First-principles data

| compound | symmetry | system | method | calculated band gap [eV] | expt. |
|---|---|---|---|---|---|
| FeMnTe2 | P-4m2 | - | r²SCAN | 0.41 | - |
| β-ThNa2F6 | - | - | DD-r²SCANH with spin-orbit coupling | 12.20 | - |
| lutetium orthovanadate | P4/nbm | - | r²SCAN | 2.49 | LuVO4 (I41/amd): band gap = 3.8 eV (single crystal) |
| 4H-SnSe2 | P63mc | - | HSE06 | 0.85 | SnSe2 (P-3m1): band gap = 1.02 eV |
| CaNiSb | Pnma | - | r²SCAN | 0.00 | - |
| Y2LuO4I | Cmc2_1 | - | HSE06 with spin-orbit coupling | 5.24 | - |
| PaLuO4 | I4_1/amd | - | HSE06 | 4.29 | - |
| TiFe3Li4O8 | C2/m | - | r²SCAN+U | 0.51 | - |
| Ta2BaCs2O7 | I4/mmm | - | HSE06 | 3.56 | - |
| BeSO4 | I-4 | - | DD-r²SCANH | 12.02 | - |
| Ni3CdO6 | R3 | - | PBE | 0.32 | - |
| NaCl-type tin selenide | - | - | HSE06 | 0.00 | SnSe (Pnma): band gap = 0.92 eV (single crystal, grown by chemical vapour transport) |
| kanonaite (AlMnSiO5) | - | - | r²SCAN+U | 2.29 | - |
| InRh(BO3)2 | R-3 | start: r²SCAN | GW (G0W0@r²SCAN) | 4.24 | - |
| cesium hexafluorotantalate | F-43m | - | r²SCAN | 7.28 | - |
| AlKSiO4 | P6_3 | - | DD-r²SCANH | 8.97 | - |